DFT results

compound  symmetry  theory  result
Ni₃IrZn₄  Pmmm, #47  r²SCAN  interband ε2 (3 eV) 8.7; interband ε2 (5 eV) 9.7
Mg₃Pt₄Al₇  C2/m, #12  r²SCAN  interband ε2 (0.5 eV) 120; interband ε2 (0.75 eV) 78; interband ε2 (1 eV) 48; interband ε2 (1.25 eV) 36; interband ε2 (1.5 eV) 29; interband ε2 (2 eV) 20
La₈NiIr₃Au₄  R3̄m, #166  r²SCAN  interband ε2 (3 eV) 13; interband ε2 (5 eV) 6.4
HfAgAuIn  F4̄3m, #216  r²SCAN  interband ε2 (3 eV) 14; interband ε2 (5 eV) 9.2
ScIrAs  P6̄2m, #189  r²SCAN  interband ε2 (0.5 eV) 28; interband ε2 (0.75 eV) 38; interband ε2 (1 eV) 21; interband ε2 (1.25 eV) 18; interband ε2 (1.5 eV) 18; interband ε2 (2 eV) 16
LaIrC  P4₂/mmc, #131  r²SCAN  interband ε2 (0.5 eV) 10; interband ε2 (0.75 eV) 15; interband ε2 (1 eV) 23; interband ε2 (1.25 eV) 14; interband ε2 (1.5 eV) 14; interband ε2 (2 eV) 12
BaPt₂CuZn₄  R3̄m, #166  r²SCAN  interband ε2 (0.5 eV) 82; interband ε2 (0.75 eV) 75; interband ε2 (1 eV) 45; interband ε2 (1.25 eV) 30; interband ε2 (1.5 eV) 24; interband ε2 (2 eV) 13
CaMgZn10  Pmmm  r²SCAN  interband ε2 (3 eV) 14; interband ε2 (5 eV) 3.5
Sc₂Co₃Ru  R3̄m, #166  r²SCAN  interband ε2 (0.5 eV) 60; interband ε2 (0.75 eV) 53; interband ε2 (1 eV) 40; interband ε2 (1.25 eV) 44; interband ε2 (1.5 eV) 41; interband ε2 (2 eV) 25
La₃Al₄Si₂  C2/m, #12  r²SCAN  interband ε2 (0.5 eV) 15; interband ε2 (0.75 eV) 20; interband ε2 (1 eV) 26; interband ε2 (1.25 eV) 30; interband ε2 (1.5 eV) 32; interband ε2 (2 eV) 15
La₂Rh₃PdSi₄  P4̄m2, #115  r²SCAN  interband ε2 (3 eV) 10; interband ε2 (5 eV) 8.2
YCu₃Zn₂  Cmmm, #65  r²SCAN  interband ε2 (3 eV) 6.8; interband ε2 (5 eV) 7.5
NiRhIr  Imm2, #44  r²SCAN  interband ε2 (3 eV) 15; interband ε2 (5 eV) 4.8
PdPtCu₂  R3m, #160  r²SCAN  interband ε2 (3 eV) 11; interband ε2 (5 eV) 5.2
Hf4SnGeN2  P-6m2  r²SCAN  interband ε2 (0.5 eV) 57; interband ε2 (0.75 eV) 38; interband ε2 (1 eV) 31; interband ε2 (1.25 eV) 29; interband ε2 (1.5 eV) 19; interband ε2 (2 eV) 16
Pd5AlSn  P4/mmm  r²SCAN  interband ε2 (0.5 eV) 20; interband ε2 (0.75 eV) 28; interband ε2 (1 eV) 51; interband ε2 (1.25 eV) 40; interband ε2 (1.5 eV) 24; interband ε2 (2 eV) 15
LiV₆O₁₃  C2/m, #12  r2SCAN+U  interband ε2 (0.5 eV) 1.2; interband ε2 (0.75 eV) 3.6; interband ε2 (1 eV) 5.4; interband ε2 (1.25 eV) 3.9; interband ε2 (1.5 eV) 5.4; interband ε2 (2 eV) 2.3
Sr₂AgGa₂  Amm2, #38  r²SCAN  interband ε2 (0.5 eV) 44; interband ε2 (0.75 eV) 41; interband ε2 (1 eV) 36; interband ε2 (1.25 eV) 24; interband ε2 (1.5 eV) 14; interband ε2 (2 eV) 8.3
CaLa₂HfAs₄  P2/m, #10  r2SCAN+rVV10  interband ε2 (3 eV) 9.6; interband ε2 (5 eV) 8.7
NiRh₄Pd  P4/mmm, #123  r²SCAN  interband ε2 (0.5 eV) 200; interband ε2 (0.75 eV) 109; interband ε2 (1 eV) 74; interband ε2 (1.25 eV) 54; interband ε2 (1.5 eV) 42; interband ε2 (2 eV) 27
Y₈PtSe₄S₃  R3̄m, #166  r²SCAN  interband ε2 (0.5 eV) 39; interband ε2 (0.75 eV) 39; interband ε2 (1 eV) 27; interband ε2 (1.25 eV) 16; interband ε2 (1.5 eV) 9.8; interband ε2 (2 eV) 6.0
MgCuIn  Pnma, #62  r²SCAN  interband ε2 (0.5 eV) 75; interband ε2 (0.75 eV) 53; interband ε2 (1 eV) 41; interband ε2 (1.25 eV) 38; interband ε2 (1.5 eV) 22; interband ε2 (2 eV) 9.5
La₄GeSeS₂  P2/m, #10  r2SCAN+rVV10  interband ε2 (3 eV) 5.4; interband ε2 (5 eV) 6.0
Pd8SnBi2  C2/m  r²SCAN  interband ε2 (0.5 eV) 58; interband ε2 (0.75 eV) 42; interband ε2 (1 eV) 45; interband ε2 (1.25 eV) 35; interband ε2 (1.5 eV) 27; interband ε2 (2 eV) 19
CsCl-type GdAg  Pm3̄m, #221  r²SCAN  interband ε2 (0.5 eV) 27; interband ε2 (0.75 eV) 41; interband ε2 (1 eV) 38; interband ε2 (1.25 eV) 22; interband ε2 (1.5 eV) 14; interband ε2 (2 eV) 7.6
Ca3Pd4Al4  I-43m  r²SCAN  interband ε2 (0.5 eV) 75; interband ε2 (0.75 eV) 40; interband ε2 (1 eV) 29; interband ε2 (1.25 eV) 24; interband ε2 (1.5 eV) 18; interband ε2 (2 eV) 15
Sr₃Pt₃Zn₂  Cmcm, #63  r²SCAN  interband ε2 (0.5 eV) 57; interband ε2 (0.75 eV) 47; interband ε2 (1 eV) 35; interband ε2 (1.25 eV) 23; interband ε2 (1.5 eV) 19; interband ε2 (2 eV) 15
Nb₂Ni₃Ir₃  Pmmm, #47  r²SCAN  interband ε2 (0.5 eV) 67; interband ε2 (0.75 eV) 53; interband ε2 (1 eV) 38; interband ε2 (1.25 eV) 38; interband ε2 (1.5 eV) 41; interband ε2 (2 eV) 46
Sc₂Rh₄ZnIn  R3̄m, #166  r²SCAN  interband ε2 (3 eV) 11; interband ε2 (5 eV) 11
Dy4Co3Ga16  P4/mmm  r²SCAN  interband ε2 (3 eV) 24; interband ε2 (5 eV) 8.7
CaY₂Cu₂  P4/mbm, #127  r²SCAN  interband ε2 (0.5 eV) 110; interband ε2 (0.75 eV) 52; interband ε2 (1 eV) 37; interband ε2 (1.25 eV) 24; interband ε2 (1.5 eV) 18; interband ε2 (2 eV) 9.2
ScHfAs₂  R3̄m, #166  r²SCAN  interband ε2 (3 eV) 11; interband ε2 (5 eV) 11